First-principles data

Within r2SCAN, monoclinic TiAg2CaF8 (No. 10) is found to have an elastic constant (C46) of 2.4 GPa.